DFT-PBE predicts that Nd2OsFe6Ge4 (R-3m) has an atomic volume of 18.0 Å^3/atom.

DFT-PBEsol predicts that Li2PBiO6 (R3) (remark: doubtful) has a hole eff. mass (directional harmonic avg.) of 3.204 m_0.

DFT-PBEsol gives LiRhAl2 (Fm-3m) (biaxial ε∥ = +2%, (001) plane) a lowest ω_opt(Γ) (< 0 if imaginary) of 202.9 cm⁻¹.

DFT-PBE gives cubic BAs (F-43m) (biaxial ε∥ = -1.6%, (001) plane) a theoretical Eg (direct) of 3.170 eV. As measured, unstrained BAs (F-43m) has a smallest direct gap of 4.12 eV (298 K, ellipsometry).

PBE+rVV10L gives NiAs-type CrSb ([11-20] axis strained uniaxially by +1%) a net spin moment of 1.41 μB per atom.

DFT-PBEsol gives InAlN2 (P3m1) ([1-100] axis strained uniaxially by +1.5%) a hole eff. mass (directional harmonic avg.) of 0.400 m_0, an energy relative to the unstrained structure of 1.757 meV/atom and a uniaxial tensile stress (negative in compression) of 3.098 GPa.

PET-OMAD-S+D3(BJ) (machine-learned potential) predicts that As2Te2ClI (P3m1) has a Hill-averaged shear modulus GH of 18.33 GPa, a Young's modulus E in the Hill approximation of 47.11 GPa, an elastic stiffness coefficient c11 of 64.21 GPa, an elastic stiffness coefficient c12 of 28.02 GPa, an elastic stiffness coefficient c13 of 24.39 GPa and an elastic stiffness coefficient c33 of 50.52 GPa.

DFT-PBEsol predicts that TiTaAlC (P-3m1) (+3% biaxial strain in the (0001) plane) has a (0001) out-of-plane strain of -1.807 %.

DFT-PBE predicts that CrMoO6 (P4mm) (remark: doubtful) has a lowest ω_opt(Γ) (< 0 if imaginary) of -486.9 cm⁻¹.

DFT-PBE predicts that Bi3AlO6 (R3) (biaxial ε∥ = -1.5%, (0001) plane) has a unit cell dimension a of 5.738 Å, a cell parameter along the c axis of 15.22 Å, a calculated density of 8.605 g/cm^3, a mean NN distance of 2.070 Å, a minimum first-shell distance around O of 1.924 Å and a maximum distance from O to its first-shell neighbors of 2.011 Å.

PBE+D3 gives LuF3 (P-3c1) ([0001] axis strained uniaxially by +2.4%) (remark: doubtful) a hole eff. mass (directional harmonic avg.) of 3.220 m_0.

DFT-PBEsol gives HfZrN2 (P4/mmm) (remark: without LO-TO splitting) a highest phonon wavenumber at q = 0 (without LO–TO splitting) of 521 cm⁻¹.

DFT-PBEsol gives Zn2HfSnO6 (P21/c) (biaxial ε∥ = -3%, (010) plane) a maximum distance from Sn to its first-shell neighbors of 2.068 Å and a (010) out-of-plane strain of 2.406 %.

PET-OMAD-S+D3(BJ) (machine-learned potential) gives Sn4S7Se (Pm) a ΔEf of -0.56 eV per atom.

LAK predicts that Sc2GaAl2Sb5 (Cc) (remark: doubtful: it includes the strain energy of another functional's geometry) has a relative energy vs. Imm2 ordering of 2.528 meV/atom.

AM05 predicts that Zn5SeTe4 (R3m) has a hole eff. mass (directional harmonic avg.) of 0.196 m_0.